{"formula": "CsGaTe2 (cesium gallium telluride)", "sg": "C2/c", "xc": "DFT (PBEsol)", "smallest separation between any gallium atom and another atom [angstrom]": 2.634}